With DFT-r2SCAN, we obtain for RhScLaSi2 (space group I-4m2) a mean Bader charge (La) of 1.46 e, a mean Bader charge (Sc) of 1.51 e, a mean Bader charge (Rh) of -1.10 e and a mean Bader charge (Si) of -0.94 e.
Calculations on ordered CaSe0.5S0.5 (space group P4/nmm) with DFT-r2SCAN yield a mean Bader charge (Ca) of 1.51 e, a mean Bader charge (Se) of -1.49 e and a mean Bader charge (S) of -1.53 e.
Calculations on GaCaRbF6 (space group Imma) with DFT-r2SCAN yield a mean Bader charge (Rb) of 0.93 e, a mean Bader charge (Ca) of 1.70 e, a mean Bader charge (Ga) of 2.20 e and a mean Bader charge (F) of -0.80 e.
Calculations on Ba4GeBi4 (space group P42/nmc) with r²SCAN+rVV10 yield a mean Bader charge (Ba) of 1.28 e, a mean Bader charge (Ge) of -0.27 e and a mean Bader charge (Bi) of -1.22 e.
With DFT-r2SCAN, we obtain for In2Pd5Mn (space group Fmmm) a mean Bader charge (Mn) of 0.89 e, a mean Bader charge (Pd) of -0.44 e and a mean Bader charge (In) of 0.67 e.
With r²SCAN+rVV10, we obtain for ordered NaAlTe1.5S0.5 (space group C2) a mean Bader charge (Na) of 0.85 e, a mean Bader charge (Al) of 2.12 e, a mean Bader charge (Te) of -1.44 e and a mean Bader charge (S) of -1.62 e.
With DFT-r2SCAN, we obtain for Lu5Ni2In4 (space group Pbam) a mean Bader charge (Lu) of 1.41 e, a mean Bader charge (Ni) of -1.42 e and a mean Bader charge (In) of -1.05 e.
With DFT-r2SCAN, we obtain for In4Pd2IrBa (space group R-3m) a mean Bader charge (Ba) of 1.23 e, a mean Bader charge (Ir) of -1.06 e, a mean Bader charge (Pd) of -0.71 e and a mean Bader charge (In) of 0.32 e.